Calculated properties

formula	space group	theory	d_max from Y to its first coordination shell [angstrom]
Y3GaO6	Cmc21	HSE06	2.547